Calculated properties

1. CuRh2Se2S2 (F-43m): r2SCAN G 23 GPa, elastic modulus 64 GPa